At the r²SCAN level, CHf$_{2}$Sn (R3m) shows an atomic volume of 17 Å^3/atom.